Calculated properties

Sn2GeSiO8 (I-4), neutral Si-on-Sn antisite defect (4-fold site), 24 atoms per supercell | GGA-PBEsol | average displacement of first-nearest-neighbor atoms away from the defect site: -0.266 Å | largest displacement of a host atom: 0.362 Å
HInO2(110) surface (Pmn21), film 13.6 angstroms in thickness | GGA-PBE | ionization energy: 6.56 eV
B2 YRh(110) surface, film 14.4 angstroms in thickness | GGA-PBEsol | surface energy γ: 1.42 J m⁻²
pilsenite (Bi4Te3), (11-20)-oriented surface, film 8.9 angstroms in thickness | HSEsol | theoretical minimum direct energy gap: 0.518 eV
Na3OCl (Pm-3m), neutral Li interstitial, 35-atom cell, from the pure elements | MACE-MPA-0+D3(BJ) (machine-learned potential) | defect formation enthalpy ΔHf: 1.56 eV
Ge3Bi2Te6 (Cm), neutral Ge-site vacancy (site 2 of 3), 33 atoms per supercell | optB88-vdW | electronic density of states near the Fermi level (within about 0.4 eV): 0.236 states/eV per atom
WMo2 (I4/mmm) | DFT-LDA | electronic density of states near the Fermi level (within about 0.2 eV): 0.575 states/eV per atom | average Fermi velocity: 7.066 10⁵ m/s
B32 sodium thallide(001) surface, film 11.2 angstroms in thickness | PBE+D3(BJ) (remark: doubtful) | electronic density of states near the Fermi level (within about 0.2 eV): 0.438 states/eV per atom